We ran transition-state theory on rev-vdW-DF2//r2SCAN+rVV10 on the reaction [C2H5O]* + MoCl5 → Cl* + [C2H5O]MoCl4 at a full inhibitor layer of ethanol (bound by EtOH + OH* → C2H5O* + H2O; 5.9 per nm²), less one molecule per cell, on a-HfO2 (6.7 OH/nm²) (1.19 nm² periodic slab, gas held at 10 Pa) (remark: not checked against measurements; a structure isn't fully relaxed; from a constrained structure, not a true saddle; its electronic state is in doubt; one patch of a glass that a learned potential made; the top may be a constrained point on the way into the layer; with estimated vibrations) and found that its log10 of the rate constant of the reaction from the adsorbed state in s⁻¹ (400 °C) is 6.3.
When the gas-phase dissociation RuH2(CO)4 → RuH2(CO)3 + CO is calculated with r2SCAN-D4//ωB97X-D3(BJ) (remark: not checked against measurements), the bond dissociation energy at 0 K is 1.71 eV.
We ran vdW-DF2 on Si2H6 adsorbed on the clean NiSi(010) surface, indexed in the Pnma setting with b shortest (coverage 0.89 per nm², reacted: split into Si2H4 (on Ni) and 2 × H (on Si), 2 Si-H bonds opened) (remark: not checked against measurements; the thin slab distorts; the surface is metastable, as it has a lower form; other products may be lower) and found that its reactive adsorption energy from the gas (negative if exothermic) is -0.96 eV.
When HfCp2Me2 adsorbed on bare Ru(0001) (coverage 0.99 per nm², intact) is calculated with rev-vdW-DF2 (remark: at best metastable, as a reacted form is lower in r2SCAN+rVV10), the shortest bond from adsorbate C to surface Ru is 2.18 Å.
When gaseous Si(OMe)3(OEt) (name: ethoxytrimethoxysilane) is calculated with ωB97M-V without VV10//ωB97X-D3(BJ) (remark: not checked against measurements), the mean static electronic polarizability is 14.9 Å³.
When charge-compensated La/Sc co-doped polar orthorhombic HfO2 (Pca2_1) with La on 6.25% and Sc on 6.25% of cation sites and vacancies on 3.12% of O sites (mechanically free, single SQS configuration Hf28La2Sc2O62, uniform polarization flip, spacer layers turn polar and polar layers turn into spacers) is calculated with DFT (LDA) (remark: the same calculation in r2SCAN+rVV10 missed its lab check; real films switch at far lower fields), the intrinsic coercive field from the path's steepest slope (forward) is 11.4 MV/cm and the intrinsic coercive field from the path's steepest slope (backward) is 9.1 MV/cm.
When the 12 O atoms (those within 4 Å of the defect) at an O vacancy (charge 0; the missing O was bonded to 3 In and 1 Ga; nearest metals In at 1.5 Å, In at 2.1 Å, In at 2.4 Å, Ga at 2.8 Å and In at 3.7 Å) in a-InGaZnO4 (cooling rate 270 K/ps) is calculated with DFT (r2SCAN) (remark: not checked against measurements; a learned potential made the glass), the mean initial-state O 1s binding-energy shift (relative to the same atoms without the defect) is -0.01 eV.
When MoOCl4 adsorbed on a full inhibitor layer of bis(dimethylamino)dimethylsilane (bound by SiMe2(NMe2)2 + H* → SiC4H12N* + C2H7N; 2.1 per nm²) on a-SiO2 (4.1 OH/nm²) (1.45 nm² of surface per supercell) is calculated with transition-state theory on HSE06-D3(BJ)//r2SCAN+rVV10 (remark: not checked against measurements; one patch of a glass that a learned potential made; the adsorbed precursor is ionized, so this holds only at about one per cell; the slab has a lower form; with estimated vibrations), the Arrhenius activation energy of molecular desorption (400 °C) is 0.77 eV, the log10 of the rate constant of molecular desorption in s⁻¹ (250 °C) is 9.1, the log10 of the rate constant of molecular desorption in s⁻¹ (400 °C) is 10.8 and the log10 of the rate constant of molecular desorption in s⁻¹ (550 °C) is 11.9.